Simulation summary

[r2SCAN+D3(BJ)] monoclinic magnesium cadmium chloride (MgCd2Cl6) (#12): lattice constant a = 15.96 Å, lattice constant b = 3.760 Å, lattice constant c = 7.318 Å, density = 3.549 g/cm³, mean distance to the nearest neighbour = 2.565 Å, β of the conventional cell = 100.2 °
[PET-OMat-S (machine-learned potential)] NbW (Cmm2): volume = 17 Å³ per atom
[LC-ωPBE] AlBP2 (Pmn21), +1.5% uniaxial strain along [100]: calculated band gap = 6.0 eV
[PBEsol] rhombohedral titanium platinum nickel germanide (Ti2PtNiGe2) (#160), ε_[0001] = +1%, uniaxial (remark: without LO-TO splitting): top optical phonon = 292 cm⁻¹
[HSE06] orthorhombic silver aluminate, ε_[001] = +1.5%, uniaxial: calculated smallest direct gap = 2.620 eV
[PBEsol] monoclinic Cs2RbTlPd2S4 (#8), [001], [010] shear strain component = +1.12% (remark: without LO-TO splitting): top optical phonon = 322 cm⁻¹
[HSE06] trigonal cesium potassium chloride (Cs2KCl3) (#164): calculated smallest direct gap = 6.160 eV
[PBEsol] tetragonal intermetallic V2Ru3Cu (#123): energy of formation = -0.2 eV per atom
[r2SCAN] tetragonal cadmium tin oxide (CdSnO2) (#122), cell parameters taken from CdZnO2 (remark: without LO-TO splitting): top optical phonon = 497 cm⁻¹
[PBEsol] ThCr2Si2-type GdIr2Si2, (001) plane strained biaxially by -2%: density of states within about 0.4 eV of the Fermi level = 0.363 states/eV per atom, highest zone-centre vibration of the computed cell = 482.3 cm⁻¹, largest spin moment on one atom = 7.029 μB, energy relative to the unstrained cell = 17.11 meV/atom, mean in-plane stress, positive in tension = -8.557 GPa
[PBEsol] cubic intermetallic PdAl (#198), [110], [001] shear strain component = +2.25% (remark: without LO-TO splitting): top optical phonon = 348 cm⁻¹
[HSE06] tetragonal K4InIBr4 (#87): calculated band gap = 3.4 eV